Calculated properties

At the PBE level, Pt (Fm3̄m, #225) shows a bulk modulus of 252 GPa. Measurements on it find a bulk modulus of 273 GPa (300 K, isothermal, Vinet equation-of-state fit to shock and static data).
At the vdW-DF2 level, Ge2Au2Te5 (P-3m1) (P-3m1 order with 14% unlike pairs) (remark: doubtful: it includes the strain energy of another functional's geometry) shows an energy relative to the P-3m1 order with 29% unlike pairs of -33.55 meV/atom.